First-principles data

GaN(10-10), with one OH on each top Ga and one H on each top N, Cl atom (bonded to Ga of the surface; accepting an H bond from O) of reacted SiMe3Cl (split into C3H10OSi (with OH from the slab, with no bond to the surface) and Cl (on Ga)), coverage 1.01 per nm²
functional: r2SCAN+rVV10
remark: other products may be lower
Cl–Ga bond length to the surface: 2.19 Å
H-bond distance as acceptor, measured to the H on the donor O: 2.54 Å
height above the topmost non-hydrogen atom of the adsorbate-free surface: 0.4 Å